{"formula": "W3CrO12", "sg": "I4mm", "xc": "DFT-r2SCAN", "volume [Å³ per atom]": 13.7}
{"formula": "AgF2H", "sg": "R-3m", "xc": "DFT (LDA)", "mean electron effective mass [electron masses]": 0.53}
{"formula": "ordered Mg0.2Cd0.4Zn0.4O", "sg": "C222", "xc": "DFT-r2SCAN", "volume [Å³ per atom]": 13.5}
{"formula": "TiNb2WCo2", "sg": "I4mm", "xc": "DFT-HSE06", "calculated band gap [eV]": 0.00}
{"formula": "ordered Cd0.5Zn0.5Se0.25Te0.75", "sg": "Fmm2", "case": "C2 order", "xc": "DFT-PBEsol", "calculated band gap [eV]": 0.70}
{"formula": "ErOs2", "sg": "Fd-3m", "xc": "DFT-PBEsol", "formation energy [eV per atom]": -0.20}
{"formula": "Ba4GeBr10", "sg": "I4/m", "xc": "DFT-HSE06", "remark": "doubtful", "hole mass (harmonic mean over directions) [m_e]": 0.972}
{"formula": "ordered Cd0.5Zn0.5Se0.75Te0.25", "sg": "P3m1", "xc": "DFT-r2SCAN", "volume [Å³ per atom]": 27.1}